DFT results

Calculations on the reaction O-InMe2* + MeNH2 → O-InMe(NHMe)* + CH4 (co-reactant's ligand exchange; following O-H* + InMe3 → O-InMe2* + CH4; the grafted In is bonded to one O and one OH of the surface) on hydroxylated α-cristobalite SiO2(101) (single silanols, 4.9 OH/nm²) (1.63 nm² cell) with transition-state theory on HSE06-D3(BJ)//r²SCAN+rVV10 (remark: r2SCAN+rVV10 missed its lab check on barriers) yield a base-10 logarithm of the forward reaction rate constant (s⁻¹) from the adsorbed complex at 100 °C of -3.4, a base-10 logarithm of the forward reaction rate constant (s⁻¹) from the adsorbed complex at 200 °C of 0.0, a base-10 logarithm of the forward reaction rate constant (s⁻¹) from the adsorbed complex at 300 °C of 2.1 and a base-10 logarithm of the forward reaction rate constant (s⁻¹) from the adsorbed complex at 400 °C of 3.7.